r2SCAN run on Cs2NbBr6 in C2/m, monoclinic finished: Cs-site bond length averaged over the 5 nearest neighbours = 3.837 Å